Co2AlSi [P4/mmm], (110) surface, 15.2 Å film; SCAN+rVV10; work function Φ 5.08 eV
In7P5Sb2 [P1], neutral phosphorus on the antimony site (site 1 of 2), 28-atom cell, from the pure elements; PBEsol+D3 (remark: doubtful: it includes the strain energy of another functional's geometry); formation enthalpy -0.18 eV
Hf2Zr2S5Se3 [Pm], neutral vacant selenium site (site 3 of 3), 24-atom cell, from the pure elements; r2SCAN+D3(BJ); formation enthalpy 3.75 eV
RbMgBi [P4/nmm], Te substituting for Bi, 1 in 8; PBEsol+D3 (remark: doubtful: it includes the strain energy of another functional's geometry); substitutional energy -0.26 eV